At the HSE06 ΔSCF level, a Si atom (bonded to 2 O at 1.63 to 1.64 Å and 2 Si at 2.32 to 2.37 Å; 4.4 Å from the defect's centre; 0.5 Å into the Si from the Si/SiO2 interface at the channel's upper face) at interstitial H (charge +1; 1.0 Å into the amorphous SiO2 from the Si/SiO2 interface at the channel's upper face) in a stack of (001) silicon with ZrO2 over an interlayer of SiO2 (remark: atoms' shifts narrowly missed their lab check; one small model of the interface; the frozen core made Si's shifts 12% too large in test molecules) shows a Si 2p BE shift vs. the same atom without the defect of 0.28 eV.